First-principles data

r2SCAN+rVV10 predicts that the reaction SiCl4 → SiCl3* + Cl* on buckled-dimer p(2×2) phase of the clean (100) face of germanium (A = 1.28 nm² per cell) has a Si-Ge distance at the transition state (a bond that the reaction forms) of 3.00 Å, a Cl-Ge distance at the transition state (a bond that the reaction forms) of 2.64 Å, a Si-Cl distance at the transition state (a bond that the reaction breaks) of 2.13 Å and a lower bound on the transition state's imaginary frequency of 92 cm-1. r2SCAN+rVV10 predicts that the reaction Si2H6(g) → Si2H5* + H* (dissociative adsorption) at the two atoms of one dimer (bare Ge and bare Ge) on clean 2×1 surface of pseudomorphic Si$_{0.75}$Ge$_{0.25}$(001) with the Si in-plane lattice parameter (in-plane strain −1.0%) (A = 2.36 nm² per surface cell) (remark: one random arrangement of the alloy) has a Si-Ge distance at the transition state (a bond that the reaction forms) of 2.81 Å, a H-Ge distance at the transition state (a bond that the reaction forms) of 1.69 Å, a Si-H distance at the transition state (a bond that the reaction breaks) of 1.73 Å and a lower bound on the transition state's imaginary frequency of 206 cm-1. r2SCAN+rVV10 predicts that the reaction SiH4(g) → SiH3* + H* (dissociative adsorption; SiH3 goes to the Ge atom and H to the Si atom) at two bonded surface atoms (bare Si and bare Ge) on H-terminated Si(110) except at the reaction site (A = 1.25 nm² per surface cell) has a Si-Ge distance at the transition state (a bond that the reaction forms) of 2.86 Å, a H-Si distance at the transition state (a bond that the reaction forms) of 1.58 Å, a Si-H distance at the transition state (a bond that the reaction breaks) of 1.80 Å and a lower bound on the transition state's imaginary frequency of 215 cm-1.